Computed values

gas-phase reaction [Mg(Me-amd)2]2 → 2 Mg(Me-amd)2, Me-amd: N,N'-dimethylacetamidinato
functional: a collision-limit estimate on PBE0-D3(BJ)
remark: not checked against measurements
common logarithm of an upper bound on the high-pressure-limit rate constant in s⁻¹ at 200 °C: 4.9
common logarithm of an upper bound on the high-pressure-limit rate constant in s⁻¹ at 300 °C: 7.5
common logarithm of an upper bound on the high-pressure-limit rate constant in s⁻¹ at 400 °C: 9.2

zircon-type ZrSiO4, Be on the Si site, with the pure elements as reservoirs
functional: rev-vdW-DF2 with HSE06 band edges
remark: not checked against measurements
defect formation enthalpy with the Fermi energy at midgap: 2.34 eV
most stable charge state with the Fermi level at midgap: -2 e